First-principles data

DFT-r2SCAN run on interstitial Na impurity in hydrogenated silicon carbonitride dielectric (amorphous SiCN:H, [H] = 39 at.%), charge 0, mean over cells (remark: the glass is a bond-switching model; charge or spin leaves the guest in some cells) finished: Bader net charge q_B of Na at the initial site of the migration path = 0.76 e, M_tot (initial state of migration) = 1 μB, closest-atom distance from Na at the starting site for migration = 2.42 Å, strain energy of the amorphous host at the initial state of the hop = 1.56 eV
r2SCAN (VASP) run on hexagonal SiC in P63mc, #186, interstitial Na at the (3,1) single Shockley stacking fault on the (0001) plane, 4H polytype, Zhdanov numbers counted towards the Si face, charge +1 finished: Na Bader charge (most energetically favorable site at or next to the fault plane) = 0.7 e, d_min(Na–C) at the lowest-energy site in or beside the fault = 2.087 Å, Bader charge of Na far from the fault = 0.7 e, minimum Na–C distance far from the fault plane = 2.087 Å
DFT-r2SCAN run on sodium interstitial in amorphous Ru37Ta37N26, relaxed from the largest voids, mean over sites (remark: a learned potential made the glass) finished: Bader charge of Na at its equilibrium site = 0.80 e, atomic volume of Na at its relaxed site from Bader analysis = 6.8 Å3, magnetic moment of Na at its equilibrium site = 0.0 μB, separation of the sodium atom from its closest neighbor in the relaxed state = 2.25 Å
DFT-r2SCAN run on wurtzite ZnO, vacancy–Na complex (VO–NaZn), charge +1, atom: Na with 3 O at 2.15 to 2.18 Å, part of the defect finished: net Bader charge on Na in the ground state = 0.85 e
DFT-r2SCAN run on sodium interstitial in amorphous W2C, relaxed from the largest voids, mean over sites (remark: a learned potential made the glass) finished: Bader charge of Na at the saddle point of the lowest-barrier hop = 0.75 e, Bader atomic volume of Na at the saddle point of the lowest-barrier jump = 6.3 Å3, magnetic moment on Na at the transition state for the lowest-energy-barrier hop = 0.0 μB, first-neighbor distance of Na at the saddle of the hop with the lowest activation energy = 2.15 Å
DFT-r2SCAN run on sodium interstitial in amorphous Ti42Si8N50, relaxed from the largest voids, mean over sites (remark: a learned potential made the glass) finished: Bader charge of Na at the saddle point of the lowest-barrier hop = 0.82 e, Bader atomic volume of Na at the saddle point of the lowest-barrier jump = 7.6 Å3, magnetic moment on Na at the transition state for the lowest-energy-barrier hop = 0.0 μB, first-neighbor distance of Na at the saddle of the hop with the lowest activation energy = 2.20 Å
DFT-r2SCAN run on sodium interstitial in amorphous Ta50N32O18, relaxed from the largest voids, mean over sites (remark: a learned potential made the glass) finished: Bader charge of Na at the saddle point of the lowest-barrier hop = 0.83 e, Bader atomic volume of Na at the saddle point of the lowest-barrier jump = 6.9 Å3, magnetic moment on Na at the transition state for the lowest-energy-barrier hop = 0.0 μB, first-neighbor distance of Na at the saddle of the hop with the lowest activation energy = 2.02 Å
DFT-r2SCAN run on sodium interstitial in amorphous Al2O3, charge +1, mean over cells (remark: a learned potential made the glass) finished: Bader net charge q_B of Na at the initial site of the migration path = 0.87 e, M_tot (initial state of migration) = 0 μB, closest-atom distance from Na at the starting site for migration = 2.25 Å, strain energy of the amorphous host at the initial state of the hop = 0.68 eV